DFT results

Compound	Space group	Theory	Shear modulus μ [GPa]	Modulus of elasticity [GPa]
strontium lanthanum iron oxide SrLa₂Fe₂O₇	I4mm, no. 107	r2SCAN+U	83	212
Cr₂O₆Sb	P4₂/mnm, no. 136	r2SCAN+U	114	293
calcium chromium telluride CaCr₂Te₄	Fd-3m, no. 227	r2SCAN+rVV10	9	25
Ru₁₆Si₇Ta₃V₅Zn	I-4m2, no. 119	r2SCAN	140	357
GeN₂Ti₄	Cmcm, no. 63	r2SCAN	115	289
AcFrPo₂	R-3m, no. 166	r2SCAN+rVV10	13	33
Sc-Hg-Sn compound ScHg₂Sn	Cmcm, no. 63	r2SCAN+rVV10	19	52
barium manganese arsenide BaMn₂As₂	I4/mmm, no. 139	r2SCAN	30	74
Cs₈Se₃Te	Pm, no. 6	r2SCAN	5	13
magnesium iron aluminum silicide MgFe₄Al₂Si	P4/mmm, no. 123	r2SCAN	79	197
Ni3Pd4Zn	P4/mmm	PBEsol	65	175
defect chalcopyrite Ga₂Te₄Zn	-	r2SCAN+rVV10	23	58
KFeO2	P212121	r2SCAN+U	26	68
Co-Ni compound Co₄Ni	P2₁3, no. 198	r2SCAN	84	223
ScPtGa	Pnma	r2SCAN	38	103
HgInSbTe	R3m, no. 160	r2SCAN+rVV10	11	30
AgNaO₂Sb₂Th₂	P-4m2, no. 115	r2SCAN	43	110
Ho8Ir24B5	R-3m	r2SCAN	119.8	308
hafnium niobium manganese germanide HfNbMn₃Ge	P6₃mc, no. 186	r2SCAN	95	223
Be4Mo2CN4	R3m	r2SCAN	192	466
vanadium oxide V₂O₅	C2/c, no. 15	r2SCAN	18	45
Hf-Mo-Co-Zn compound HfMoCo₄Zn₂	P4/mmm, no. 123	r2SCAN	94	238
aluminum vanadium oxide Al₂V₃O₆	Fddd, no. 70	r2SCAN+U	111	276
Ni11Ir	P4/nmm	r2SCAN	111	285
K2SeI6	P21/c	r2SCAN+rVV10	5	14
Mn-Co-Ga compound MnCo₃Ga₂	Cmmm, no. 65	r2SCAN	91	231
TlAlSe2	C2/c	r2SCAN+rVV10	9	26
lead chromium oxide Pb₂CrO₅	C2/m, no. 12	r2SCAN+rVV10	19	49
Magnéli phase O₁₁Ti₆	P-1, no. 2	r2SCAN+U	90	234
lanthanum thorium cobalt boride LaThCo₄B₄	Cmmm, no. 65	r2SCAN	98	245
La3RuPb	P63/mmc	r2SCAN	24	62
half-Heusler HfIrBi	F-43m	r2SCAN	63	165